Calculated properties

HISS predicts that V_O–N complex near the a-SiO2/a-InGaZnO4 interface (3.1 Å into the amorphous InGaZnO4 from interface 2) (remark: one site in one model; a metastable level in HSE06; the glass itself may hold the carrier; the passivant doesn't stay bonded at the defect; the defect moves or rebonds away from this site; includes a wider rearrangement of the stack; an unsure charge correction; its depth differs with its charge; the same calculation in HSE06 missed its lab check) has a thermodynamic transition level ε(+5/+4) relative to the valence band maximum of amorphous InGaZnO4 of 2.66 eV.